DFT results

We ran SG4 on Y₂Ag₂Mg₃ [C2/m] and found that its energy of formation is -0.23 eV/atom. When In-site Si (Si_In) in TlSe-type InGaTe₂ (1 in 8) is calculated with HSE06 (remark: doubtful: it includes the strain energy of another functional's geometry), the substitution energy is 2.94 eV. We ran PBEsol on Ti₃SnC(1 0 0) surface [P4/mbm] (5.9 Å film) and found that its work function is 2.90 eV. We ran r2SCAN on the (001) surface of Ni5SnAs2 [Immm] (11.1 Å film) and found that its mean distance to the nearest neighbour is 2.366 Å, its distance between the film's outermost nuclei is 10.16 Å and its shortest distance between two atoms is 2.301 Å. When Hf₂Te₃(101̄0) surface [R3̄] (7.9 Å film) is calculated with vdW-DF-cx, the density of states within about 0.2 eV of the Fermi level is 0.462 states/eV per atom. We ran HSE12 on NaHgSe(0 1 0) surface [C2/m] (13.4 Å film) and found that its electron affinity is 2.71 eV. We ran r2SCAN on a neutral Zn-on-La antisite (Zn_La) (17-fold site) in La₃Au₃Zn₈ [P1̄] (28-atom cell) and found that its density of states within about 0.4 eV of the Fermi level is 0.453 states/eV per atom. When Mo-site W (W_Mo) in Mo₆BiSe₈ [R3̄] (1 in 12) is calculated with PBEsol, the substitution energy is 0.50 eV. When CoNiCu [P4/nmm] is calculated with EAM (force field), the bulk modulus is 147 GPa. When Fr₄RbBr₅(1 0 0) surface [Immm] (7.7 Å film) is calculated with HSE06, the surface energy is 0.17 J/m2. We ran PBEsol on Ti₅WGe₂Si₂(0 1 0) surface [Cmmm] (8.7 Å film) and found that its density of states within about 0.2 eV of the Fermi level is 0.826 states/eV per atom. We ran PBEsol on Fe-site Al (Al_Fe) (next to 4 Fe and 8 Pd) in Fe₃Pd₄Ni [C2/m] (1 in 12) and found that its density of states within about 0.4 eV of the Fermi level is 0.856 states/eV per atom, its spin polarisation near the Fermi level is -57.71 %, its net spin moment of the cell is 40.45 μB and its largest spin moment on one atom is 3.182 μB.